Compound & Symmetry & Case & Theory & Result \\
\hline
β-Al2TiO5 & Cmcm & W substituting for Ti, 1 in 6 & r²SCAN & total spin magnetic moment of the cell 2 Bohr magnetons \\
triclinic Pb8 S5 Se3 & P-1, triclinic & neutral S vacancy (V_S) (site 2 of 3), periodic cell with 32 atoms & M05-2X & calculated largest Eg near the Fermi energy 1.886 eV; calculated ε(lowest unoccupied) − ε(highest occupied) 1.886 eV \\
YPd3Se4 & Pm-3n & neutral Se vacancy, 32-atom cell & r²SCAN & average displacement of first-nearest-neighbor atoms away from the defect site -0.112 angstrom; displacement d_max of the most displaced host atom 0.177 angstrom \\
orthorhombic Ru1 Ti3(010) surface & Immm, orthorhombic & 6.7 Å thin film & r²SCAN & DOS near EF (about ±0.2 eV) 1.319 states/eV per atom \\